First-principles data

crystal & symmetry & system & method & remark & result \\
\hline
dicobalt arsenide & I4/mmm & - & HSEsol & - & GH 108.7 GPa; E_VRH 282.1 GPa; highest zone-center phonon frequency of the computed cell 351.9 cm^-1; Voigt-Reuss-Hill Poisson ratio ν_VRH 0.297; polycrystalline longitudinal elastic wave velocity vl 6.506 km s⁻¹; aggregate shear-wave velocity VS 3.495 km s⁻¹ \\
ytterbium oxysulfide & P-3m1 & at 3 GPa & PET-OMat-S (machine-learned potential) & - & GH 69.73 GPa; E_VRH 179.1 GPa; C11 225.7 GPa; C12 112.1 GPa; C13 89.83 GPa; C33 214.2 GPa \\
Fe2VCSn & P4/mmm & - & PET-OMat-S (machine-learned potential) & not the ground state & GH 69.16 GPa; E_VRH 174.8 GPa; C11 259.1 GPa; C12 61.73 GPa; C13 53.74 GPa; C33 252.2 GPa \\
MnFeSi2 & Fm-3m & - & PET-OMat-S (machine-learned potential) & - & GH 93.22 GPa; E_VRH 245.4 GPa; C11 332.5 GPa; C12 167.2 GPa; C44 101.0 GPa; Voigt-Reuss-Hill Poisson ratio ν_VRH 0.316 \\
Sr3PtIn3Sn2 & P-62m & - & PET-OMat-S (machine-learned potential) & - & GH 21.26 GPa; E_VRH 54.70 GPa; C11 62.95 GPa; C12 29.14 GPa; C13 34.16 GPa; C33 64.45 GPa \\
Sn4Se5S & C2/m & - & MACE-MPA-0 (machine-learned potential) & - & GH 13.30 GPa; E_VRH 33.98 GPa; Voigt-Reuss-Hill Poisson ratio ν_VRH 0.277; polycrystalline longitudinal elastic wave velocity vl 2.860 km s⁻¹; aggregate shear-wave velocity VS 1.588 km s⁻¹; Debye temperature (elastic) 172.6 K \\
elpasolite cesium sodium indium chloride & - & - & r2SCAN & - & GH 13.26 GPa; E_VRH 33.28 GPa; C11 43.56 GPa; C12 12.10 GPa; C44 11.83 GPa \\
Zn4TeSSe2 & P1 & - & Stillinger-Weber (force field) & - & GH 33.74 GPa; E_VRH 88.62 GPa; highest zone-center phonon frequency of the computed cell 423.0 cm^-1; ΔE relative to the Pm ordered structure (62% unlike pairs) -4.719 meV atom⁻¹; Voigt-Reuss-Hill Poisson ratio ν_VRH 0.313; polycrystalline longitudinal elastic wave velocity vl 4.932 km s⁻¹ \\
Zn2Hg2STe3 & P3m1 & - & r2SCAN & - & GH 16.92 GPa; E_VRH 45.40 GPa; C11 70.59 GPa; C12 37.39 GPa; C13 30.05 GPa; C33 94.90 GPa \\
V3Re5 & P4/mmm & - & PET-OMat-S (machine-learned potential) & - & GH 136.0 GPa; E_VRH 351.9 GPa; C11 464.1 GPa; C12 188.2 GPa; C13 199.6 GPa; C33 460.5 GPa \\
MgLa2Li3Al4 & P-4m2 & lattice parameters set to MgLa2Zn3Al4 values & PET-OMAD-S (machine-learned potential) & - & GH 10.87 GPa; E_VRH 30.55 GPa; C11 60.75 GPa; C12 48.17 GPa; C13 56.62 GPa; C33 60.62 GPa \\
FeCu3 & Cmcm & - & PET-OMat-S (machine-learned potential) & doubtful & GH 43.53 GPa; E_VRH 118.3 GPa; highest zone-center phonon frequency of the computed cell 260.8 cm^-1; Voigt-Reuss-Hill Poisson ratio ν_VRH 0.359; polycrystalline longitudinal elastic wave velocity vl 4.814 km s⁻¹; aggregate shear-wave velocity VS 2.257 km s⁻¹ \\
Sn4ZnTe5 & I4 & - & PET-OMAD-S (machine-learned potential) & - & GH 19.53 GPa; E_VRH 50.41 GPa; C11 89.96 GPa; C12 34.76 GPa; C13 8.22 GPa; C33 83.33 GPa \\
LiVPtZn & F-43m & lattice parameters set to LiNbPtZn values & r2SCAN & - & GH 54.10 GPa; E_VRH 137.8 GPa; C11 137.5 GPa; C12 83.18 GPa; C44 85.62 GPa \\
beta-tellurium(VI) oxide & - & - & PET-MAD-S 1.6 (machine-learned potential) & - & GH 108.9 GPa; E_VRH 247.2 GPa; C11 228.8 GPa; C12 -13.27 GPa; C13 90.20 GPa; C33 280.3 GPa \\
Ti2V2C3 & R3m & - & MACE-MPA-0 (machine-learned potential) & - & GH 42.29 GPa; E_VRH 119.3 GPa; C11 404.9 GPa; C12 131.6 GPa; C13 136.5 GPa; C33 393.0 GPa \\